Computed values

LAK on r²SCAN geometries predicts that an In atom (neighbours O at 2.04, 2.08, 2.09, 2.13 and 2.16 Å; nearest metal Ga at 2.89 Å; 4.88 Å from the defect) at an O vacancy (charge +1; the missing O was bonded to 1 In, 1 Ga and 1 Zn; nearest metals Ga at 1.7 Å, In at 2.0 Å, Zn at 2.5 Å, Ga at 3.2 Å and Ga at 3.5 Å) in amorphous mixed oxide of indium, gallium and zinc in the atomic proportions 1:4:1 (remark: a learned potential made the glass; this form is never the stable one in HSE06) has a net s spin on the atom (in its PAW sphere) of 0.002 electrons, a net p spin on the atom (in its PAW sphere) of 0.001 electrons and a net d spin on the atom (in its PAW sphere) of 0.001 electrons. HSE06 on r²SCAN geometries gives a Ga atom (neighbours O at 1.87, 1.87, 1.89 and 1.92 Å; nearest metal Ga at 2.90 Å; 3.04 Å from the defect) at an O vacancy holding one H (charge 0; as H on metal; the missing O was bonded to 3 Ga; nearest metals Ga at 1.9 Å, Ga at 2.0 Å, Ga at 3.0 Å, Ga at 3.0 Å and Ga at 3.0 Å) in glassy Ga2O3 (remark: a learned potential made the glass; this form is never the stable one in HSE06) a net s spin on the atom (in its PAW sphere) of 0.002 electrons, a net p spin on the atom (in its PAW sphere) of 0.000 electrons and a net d spin on the atom (in its PAW sphere) of 0.001 electrons. HSE06 on r²SCAN geometries predicts that an O atom (neighbours Ga at 1.89 Å (which has 3 O), In at 2.22 Å (5 O), In at 2.27 Å (6 O), In at 2.36 Å (5 O); 2.65 Å from the defect) at an O vacancy (charge +1; the missing O was bonded to 3 In and 1 Ga; nearest metals Ga at 1.8 Å, In at 2.3 Å, In at 2.4 Å, In at 3.2 Å and In at 3.7 Å) in amorphous InGaO_x (In/Ga = 3/1) (remark: a learned potential made the glass; it may ionize in a larger cell; this form is never the stable one in HSE06) has a net s spin on the atom (in its PAW sphere) of 0.010 electrons and a net p spin on the atom (in its PAW sphere) of 0.054 electrons. r²SCAN gives an In atom (neighbours O at 2.16, 2.17, 2.18, 2.18 and 2.24 Å; nearest metal Ga at 2.87 Å; 2.14 Å from the defect) at an O vacancy (charge +1; the missing O was bonded to 3 In and 1 Ga; nearest metals In at 1.5 Å, In at 2.1 Å, In at 2.4 Å, Ga at 2.8 Å and In at 3.6 Å) in amorphous InGaZnO4 cooled from the melt at 270 K/ps (remark: a learned potential made the glass; this form is never the stable one in HSE06) a net s spin on the atom (in its PAW sphere) of 0.065 electrons, a net p spin on the atom (in its PAW sphere) of 0.055 electrons and a net d spin on the atom (in its PAW sphere) of 0.008 electrons. LAK on r²SCAN geometries gives a Zn atom (neighbours O at 1.88, 1.93, 1.98 and 2.07 Å; nearest metal Zn at 2.74 Å; 4.34 Å from the defect) at interstitial H (charge 0; as H on metal; nearest metals Zn at 1.7 Å, Zn at 2.0 Å, Zn at 2.5 Å, In at 2.6 Å and Zn at 3.0 Å) in amorphous In-Ga-Zn oxide (In:Ga:Zn = 5:1:6) (remark: a learned potential made the glass; the structure isn't a minimum in HSE06; this form is never the stable one in HSE06) a net s spin on the atom (in its PAW sphere) of -0.002 electrons, a net p spin on the atom (in its PAW sphere) of 0.004 electrons and a net d spin on the atom (in its PAW sphere) of 0.018 electrons. LAK on r²SCAN geometries gives an In atom (neighbours O at 2.12, 2.13, 2.18, 2.19 and 2.29 Å; nearest metal Ga at 3.06 Å; 5.94 Å from the defect) at an O vacancy holding one H (charge 0; as H on metal; the missing O was bonded to 3 In; nearest metals In at 1.9 Å, In at 2.1 Å, Ga at 3.2 Å, In at 3.3 Å and In at 3.5 Å) in amorphous InGaO_x (In/Ga = 1/1) (remark: a learned potential made the glass; it may ionize in a larger cell; this form is never the stable one in HSE06) a net s spin on the atom (in its PAW sphere) of 0.003 electrons, a net p spin on the atom (in its PAW sphere) of 0.000 electrons and a net d spin on the atom (in its PAW sphere) of 0.000 electrons. LAK on r²SCAN geometries predicts that a Zn atom (neighbours O at 1.93, 1.94, 1.96 and 1.99 Å; nearest metal Ga at 3.02 Å; 4.93 Å from the defect) at an O vacancy (charge +1; the missing O was bonded to 2 Ga and 2 Zn; nearest metals Ga at 2.2 Å, Ga at 2.3 Å, Zn at 2.4 Å, Zn at 2.6 Å and Ga at 3.5 Å) in amorphous GaZnO_x (Ga/Zn = 2/1) (remark: a learned potential made the glass; this form is never the stable one in HSE06) has a net s spin on the atom (in its PAW sphere) of 0.002 electrons, a net p spin on the atom (in its PAW sphere) of 0.002 electrons and a net d spin on the atom (in its PAW sphere) of 0.002 electrons. HSE06 on r²SCAN geometries predicts that an O atom (neighbours Zn at 1.95 Å (which has 4 O), In at 2.18 Å (4 O), In at 2.19 Å (6 O), In at 2.23 Å (5 O); 2.85 Å from the defect) at an O vacancy (charge +1; the missing O was bonded to 2 In and 2 Zn; nearest metals Zn at 1.9 Å, In at 2.0 Å, In at 2.5 Å, Zn at 3.0 Å and Ga at 3.4 Å) in amorphous In-Ga-Zn oxide (In:Ga:Zn = 1:1:2) (remark: a learned potential made the glass; this form is never the stable one in HSE06) has a net s spin on the atom (in its PAW sphere) of 0.007 electrons and a net p spin on the atom (in its PAW sphere) of 0.049 electrons.